Task: estimate the HSE06 result for B(Al) in YAl3N4 (Cm, monoclinic) (an ordered alloy, on the 2a site with 4 N neighbours at a mean 1.92 Å) (remark: this charge state isn't settled).
Answer: closest boron–nitrogen distance, charge state +4 1.45 angstrom, B off-site displacement, q = +4 0.39 angstrom, closest boron–nitrogen distance, charge state +3 1.47 angstrom, B off-site displacement, q = +3 0.34 angstrom, closest boron–nitrogen distance, charge state 0 1.46 angstrom and B off-site displacement, q = 0 0.75 angstrom

Task: estimate the DD-RSH-CAM result for B(i) in beta-Si3N4 (remark: the guest may have taken a host atom's site).
Answer: closest boron–nitrogen distance, charge state +1 1.47 angstrom and closest boron–nitrogen distance, charge state 0 1.49 angstrom

Q: What does HSE06 give for B on N's site in InAl7N8 (Cm) (an ordered alloy, on the 2a site with 4 Al neighbours at a mean 1.94 Å)?
A: The closest boron–nitrogen distance, charge state +4 is 1.49 angstrom, the B off-site displacement, q = +4 is 1.89 angstrom, the closest boron–aluminum distance, charge state +1 is 2.20 angstrom, the B off-site displacement, q = +1 is 0.06 angstrom, the closest boron–aluminum distance, charge state 0 is 2.11 angstrom and the B off-site displacement, q = 0 is 0.01 angstrom.

Q: What does DD-RSH-CAM give for B(Al) in wurtzite AlN (P63mc, hexagonal)?
A: The closest boron–nitrogen distance, charge state +2 is 1.49 angstrom, the B off-site displacement, q = +2 is 0.33 angstrom, the closest boron–nitrogen distance, charge state 0 is 1.66 angstrom and the B off-site displacement, q = 0 is 0.03 angstrom.

Q: What does r2SCAN give for B(N) in GaAl7N8 (Cm, monoclinic) (an ordered alloy, on the 4b site with 3 Al + 1 Ga neighbours at a mean 1.90 Å) (remark: this charge state isn't settled)?
A: The closest boron–nitrogen distance, charge state +4 is 1.50 angstrom, the B off-site displacement, q = +4 is 2.48 angstrom, the closest boron–gallium distance, charge state +1 is 2.07 angstrom and the B off-site displacement, q = +1 is 0.04 angstrom.

Task: estimate the HSE06 result for B(i) in alpha-GaN (remark: this charge state isn't settled).
Answer: closest boron–nitrogen distance, charge state +3 1.50 angstrom, closest boron–nitrogen distance, charge state +1 1.28 angstrom, closest boron–nitrogen distance, charge state 0 1.32 angstrom and closest boron–nitrogen distance, charge state -1 1.39 angstrom

Q: What does DD-RSH-CAM give for B(i) in ScAl7N8 (Cm, monoclinic) (an ordered alloy)?
A: The closest boron–nitrogen distance, charge state -3 is 1.58 angstrom.

Q: What does DD-RSH-CAM give for B(N) in orthorhombic Ta3N5 (on the 4c site with 4 Ta neighbours at a mean 2.14 Å)?
A: The closest boron–nitrogen distance, charge state 0 is 1.44 angstrom and the B off-site displacement, q = 0 is 2.20 angstrom.

Task: estimate the HSE06 result for B(N) in wurtzite InN.
Answer: closest boron–nitrogen distance, charge state +2 1.29 angstrom and B off-site displacement, q = +2 2.97 angstrom